DFT results

Compound  Symmetry  System  Method  Remark  Result
rhombohedral SnCaC2O6  R-3, No. 148  +3% biaxial strain parallel to (0001)  GW (G0W0 from HSE06)  -  calculated lowest direct bandgap 6.251 eV
tetragonal ZrCs2ClBr5  I4mm, No. 107  -  r²SCAN  doubtful  hole effective mass (harmonic mean over directions) 1.353 m0
monoclinic ZnCdMg2S4  Cm, No. 8  -  r²SCAN  -  enthalpy of formation -1.26 eV atom⁻¹
tetragonal Au2NiMg3  P4/mmm, No. 123  -  PBEsol  without LO-TO splitting  highest optical phonon frequency at Γ 307 cm^-1
Sr2HgAsSb  Cmc21  +1% biaxial strain in the (001) plane  PET-OMAD-S (machine-learned potential)  -  ΔE vs. the undeformed cell 1.419 meV atom⁻¹; mean in-plane normal stress in the tension-positive convention 0.816 GPa
cubic GaCe  Pm-3m, No. 221  -  r²SCAN  -  net spin moment 0.46 μB per atom
tetragonal Bi4AuPd3Sr2  P-4m2, No. 115  -  PBEsol  -  near-Fermi-level density of states (DOS, window half-width ≈ 0.2 eV) 0.433 states/eV per atom
Cs2PbCrCl6  Fm-3m  spins alternating (001) planes  PBEsol  -  V/N 29.1 Å³/atom
monoclinic Ag2Mn3Ir  Pm, No. 6  -  PET-OMat-S (machine-learned potential)  doubtful  Voigt–Reuss–Hill shear modulus 36.28 GPa; Young's modulus E in the Hill approximation 97.80 GPa; VRH Poisson's ratio 0.348; longitudinal wave velocity of the polycrystalline aggregate 3.936 km/s; shear sound speed (polycrystalline) 1.900 km/s; θD from the mean sound velocity 253.5 K
tetragonal In3Ir4Fe  P4/mmm, No. 123  constrained to the FeIr4Al3 lattice  r2SCAN+rVV10  -  net spin moment 0.54 μB per atom
monoclinic MoNb2HfC4  C2/m, No. 12  -  r²SCAN  -  smallest first-neighbour distance of niobium 2.196 Å; longest Nb–neighbour distance in the first coordination sphere 2.280 Å
triclinic CH3N3O2Se  P-1, No. 2  -  r2SCAN+D3(BJ)-ATM  doubtful  hole effective mass (harmonic mean over directions) 3.859 m0